compound  space group  method  atomic volume [Å^3/atom]
Sr4HgSi  P21/m  r²SCAN  35.7